Crystal & Space group & Method & Atomic volume [Å^3/atom] \\
\hline
ScGe3 & Pm-3m & r2SCAN & 18.1 \\